{"compound": "dissociation NiF* → Ni* + F* on Ni/Si-terminated NiSi(111)", "method": "r2SCAN+rVV10//rev-vdW-DF2", "remark": "the same calculation in rev-vdW-DF2 missed its lab check; a bond is so stretched that an adsorbate may be little more than its pieces; no saddle was found on the path", "ΔE_max of the proposed path vs. adsorbed reactant [eV]": 0.00}
{"compound": "polar orthorhombic (Pca21) HfO2 with Y on 6.25% of the cation sites and Ta on 6.25% of the cation sites", "system": "(001) film at +2% biaxial strain, one quasi-random Hf28Y2Ta2O64 cell, single domain, axis 1 the long one and 3 along the polarization as counted from fluorite", "method": "DFT-r2SCAN", "remark": "not checked against measurements", "substrate-clamped piezoelectric constant d33,f in the out-of-plane direction [pm/V]": -6.33}
{"compound": "amorphous SiO2 with 4.1 OH per nm²", "system": "reaction O-H* + SiHCl3 → O-SiCl3* + H2 (first ligand exchange), 1.45 nm² cell", "method": "HSE06-D3(BJ)//r2SCAN+rVV10 with a ωB97M-V cluster correction", "remark": "not checked against measurements; one patch of a glass that a learned potential made", "binding energy of the reactant to the surface (negative if bound) [eV]": -0.75, "energy of reaction ΔE_r (reactants and products both separated) [eV]": -1.16, "relative energy of the adsorbed product state before desorption (separated reactants = 0) [eV]": -1.22, "desorption energy of the gas-phase product [eV]": 0.05}
{"compound": "indium gallium oxide (amorphous, 1 In per 1 Ga)", "system": "O atom (bonded to 2 In and 1 Ga; 3.59 Å from the defect) at an O vacancy (charge +2; the missing O was bonded to 2 In and 1 Ga; nearest metals In at 2.1 Å, In at 2.7 Å, Ga at 3.0 Å, Ga at 3.1 Å and Ga at 3.2 Å)", "method": "HSE06 on r2SCAN geometries", "remark": "such values missed their lab check; a learned potential made the glass; includes a lasting rearrangement of the glass", "¹⁷O quadrupolar coupling constant C_Q [MHz]": 5.98}